La4Rh2Au (I-42d) | DFT (r2SCAN) | elastic constant (C11): 86.6 GPa | elastic constant (C12): 40.5 GPa | elastic constant (C13): 43.5 GPa | elastic constant (C33): 84.1 GPa | elastic constant (C44): 8.4 GPa | elastic constant (C66): 6.5 GPa
V2FePd6 (Fmmm, no. 69) | DFT (r2SCAN) | elastic constant (C11): 225 GPa | elastic constant (C12): 133 GPa | elastic constant (C13): 157 GPa | elastic constant (C22): 264 GPa | elastic constant (C23): 130 GPa | elastic constant (C33): 224 GPa
LaZn3Ga (I4mm) | DFT (r2SCAN) | elastic constant (C11): 155 GPa | elastic constant (C12): 25.4 GPa | elastic constant (C13): 57.1 GPa | elastic constant (C33): 118 GPa | elastic constant (C44): 58.0 GPa | elastic constant (C66): 41.9 GPa
Sr2MgPt2Sn3 (Cm) | DFT (r2SCAN) | elastic constant (C46): 2.0 GPa
Sr2Ir2In3Sn (Cm, no. 8) | DFT (r2SCAN) | elastic constant (C44): 60.5 GPa | elastic constant (C55): 32.3 GPa | elastic constant (C66): 29.6 GPa | elastic constant (C15): 0.2 GPa | elastic constant (C25): 1.7 GPa | elastic constant (C35): -0.2 GPa
V2Ru3 (I4/mmm, no. 139) | DFT (r2SCAN) | elastic constant (C11): 413 GPa | elastic constant (C12): 194 GPa | elastic constant (C13): 186 GPa | elastic constant (C33): 387 GPa | elastic constant (C44): 101 GPa | elastic constant (C66): 122 GPa
BaMn2O4(O2)2 (Fddd, no. 70) | DFT (r2SCAN) | elastic constant (C11): 261 GPa | elastic constant (C12): 40.6 GPa | elastic constant (C13): 39.6 GPa | elastic constant (C22): 132 GPa | elastic constant (C23): 21.7 GPa | elastic constant (C33): 41.7 GPa
CsNb4Br11 (Pmma, no. 51) | r2SCAN+rVV10 | elastic constant (C44): 6.3 GPa | elastic constant (C55): 15.2 GPa | elastic constant (C66): 28.3 GPa